DFT results

Crystal & Symmetry & Theory & Remark & Result & measured \\
\hline
C$_6$H$_{23}$N$_3$NiO$_7$Se & P$\bar{1}$, #2 & rVV10 & - & shear modulus (Hill average) 7.37 GPa; Young's modulus (Hill average) 19.71 GPa; largest spin moment on one atom 1.567 μB; Poisson's ratio (Hill average) 0.338 & - \\
Ir$_7$Ga & Fm$\bar{3}$m, #225 & rev-vdW-DF2 & - & shear modulus (Hill average) 179.5 GPa; Young's modulus (Hill average) 456.5 GPa; elastic constant C11 509.2 GPa; elastic constant C12 244.6 GPa; elastic constant C44 220.2 GPa; Poisson's ratio (Hill average) 0.271 & - \\
Fe$_5$Co$_2$Pt$_2$Ni & P4mm, #99 & SevenNet-l3i5 (machine-learned potential) & - & shear modulus (Hill average) 47.97 GPa; Young's modulus (Hill average) 121.7 GPa; elastic constant C11 123.1 GPa; elastic constant C12 39.37 GPa; elastic constant C13 91.60 GPa; elastic constant C33 170.8 GPa & - \\
Mg2Ni3As & R-3m & PET-OMat-S (machine-learned potential) & - & shear modulus (Hill average) 59.62 GPa; Young's modulus (Hill average) 152.7 GPa; elastic constant C11 193.7 GPa; elastic constant C12 70.15 GPa; elastic constant C13 71.36 GPa; elastic constant C33 236.9 GPa & - \\
ordered Cd$_{0.2}$Hg$_{0.8}$Te & I$\bar{4}$, #82 & DFT (r2SCAN) & - & shear modulus (Hill average) 13.74 GPa; Young's modulus (Hill average) 37.00 GPa; elastic constant C11 54.99 GPa; elastic constant C12 30.51 GPa; elastic constant C13 34.88 GPa; elastic constant C33 50.59 GPa & Cd0.2Hg0.8Te (alloy, F-43m): Young's modulus 48.1 GPa (single crystal, (111) face, Bridgman-grown) \\
ruthenium monoboride & Immm, #71 & PET-MAD-S 1.6 (machine-learned potential) & - & shear modulus (Hill average) 183.2 GPa; Young's modulus (Hill average) 461.3 GPa; Poisson's ratio (Hill average) 0.259; longitudinal speed of sound in a polycrystal 7.861 km/s; transverse speed of sound in a polycrystal 4.481 km/s; elastic Debye temperature 684.1 K & - \\
Sr$_2$PI & R$\bar{3}$m, #166 & DFT (r2SCAN) & - & shear modulus (Hill average) 19.91 GPa; Young's modulus (Hill average) 49.27 GPa; elastic constant C11 64.65 GPa; elastic constant C12 17.52 GPa; elastic constant C13 17.72 GPa & - \\
HfMn$_2$Zn$_3$ & P4/mmm, #123 & PET-OMat-S (machine-learned potential) & not the ground state & shear modulus (Hill average) 28.23 GPa; Young's modulus (Hill average) 77.10 GPa; elastic constant C11 99.12 GPa; elastic constant C12 97.94 GPa; elastic constant C13 87.79 GPa; elastic constant C33 114.7 GPa & - \\
ordered Sc$_2$In$_{0.5}$Ga$_{0.5}$N & P$\bar{6}$m2, #187 & MACE-MPA-0 (machine-learned potential) & - & shear modulus (Hill average) 61.33 GPa; Young's modulus (Hill average) 151.4 GPa; elastic constant C11 182.8 GPa; elastic constant C12 53.78 GPa; elastic constant C13 46.65 GPa; elastic constant C33 194.8 GPa & - \\
Ru$_3$AgCo$_3$ & R3m, #160 & PET-OMat-S (machine-learned potential) & - & shear modulus (Hill average) 92.36 GPa; Young's modulus (Hill average) 238.8 GPa; elastic constant C11 374.5 GPa; elastic constant C12 143.2 GPa; elastic constant C13 96.38 GPa; elastic constant C33 320.3 GPa & - \\
LaY$_4$ & R$\bar{3}$m, #166 & PET-OMat-S (machine-learned potential) & - & shear modulus (Hill average) 17.29 GPa; Young's modulus (Hill average) 44.27 GPa; elastic constant C11 62.18 GPa; elastic constant C12 21.37 GPa; elastic constant C13 17.41 GPa; elastic constant C33 65.08 GPa & - \\
CoPtNi$_2$ & P4/mmm, #123 & PET-OMat-S (machine-learned potential) & - & shear modulus (Hill average) 96.31 GPa; Young's modulus (Hill average) 245.9 GPa; elastic constant C11 271.4 GPa; elastic constant C12 139.8 GPa; elastic constant C13 141.9 GPa; elastic constant C33 260.8 GPa & - \\